Calculated properties

| crystal | space group | functional | result |
|---|---|---|---|
| Ba$_3$SbP | P2$_1$/c | r2SCAN+rVV10 | m$_e$* at 4° from [101] 0.75 m_e; m$_e$* at 6° from [10$\bar{1}$] 1.0 m_e; electron effective mass along b 1.9 m_e |
| Nb$_5$Se$_4$ | I4/m | DFT-r2SCAN | worst-axis ρ$_{0λ}$ 28.0 ×10⁻¹⁶ Ω m² |
| Ru$_2$MgRbO$_8$ | P$\bar{3}$ | DFT-r2SCAN | heat of formation -1.36 eV/atom |
| ScCuRbTe$_3$ | Cmcm | DFT-HSE06 | theoretical band gap 0.00 eV |
| SrPd3Sn2 | P6/mmm | DFT-r2SCAN | imaginary part of the dielectric constant due to interband transitions at 0.5 eV 58; imaginary part of the dielectric constant due to interband transitions at 0.75 eV 38; imaginary part of the dielectric constant due to interband transitions at 1 eV 18; imaginary part of the dielectric constant due to interband transitions at 1.25 eV 14; imaginary part of the dielectric constant due to interband transitions at 1.5 eV 14; imaginary part of the dielectric constant due to interband transitions at 2 eV 12 |
| VZrB$_2$ | Amm2 | DFT-r2SCAN | unscreened Drude plasma energy 2.76 eV; minimum unscreened plasma energy over polarizations 2.08 eV; position of the lowest plasmon resonance 20.82 eV; absorptance averaged over the solar spectrum in the opaque limit 47 %; T$_{lum}$ (film thickness 10 nm) 23 %; hyperbolic spectral bandwidth Δ(ħω) 0.00 eV |
| Au$_3$MoV$_{12}$ | Pmmm | DFT-r2SCAN | V 3d partial density of states at the Fermi level per eV per V atom 1.23; Mo 4d partial density of states at the Fermi level per eV per Mo atom 0.45; Au 5d partial density of states at the Fermi level per eV per Au atom 0.24 |
| In$_9$Au$_2$Y$_3$ | Immm | DFT-r2SCAN | hyperbolic spectral bandwidth Δ(ħω) 0.00 eV; avg. Im ε$_{inter}$ for λ from 800 to 2500 nm 47 |
| Ir$_4$Rh$_5$Co | P4/mmm | DFT-r2SCAN | Co 3d partial density of states at the Fermi level per eV per Co atom 0.97; Rh 4d partial density of states at the Fermi level per eV per Rh atom 0.98; Ir 5d partial density of states at the Fermi level per eV per Ir atom 1.07 |
| RuMnCaSrO$_6$ | P2$_1$ | r2SCAN+U | heat of formation -2.35 eV/atom |
| Ag$_3$Br$_2$Cl$_3$ | Cm | r2SCAN+rVV10 | electron effective mass along c 0.45 m_e; effective electron mass in the a direction 1.1 m_e; electron effective mass along b 14 m_e |
| C$_{14}$H$_{10}$ClNO$_6$ | P$\bar{1}$ | r2SCAN+rVV10 | average partial charge on carbon by Bader partitioning 0.42 e; average partial charge on hydrogen by Bader partitioning 0.31 e; average partial charge on oxygen by Bader partitioning -1.22 e; average partial charge on nitrogen by Bader partitioning -1.33 e; average partial charge on chlorine by Bader partitioning -0.24 e |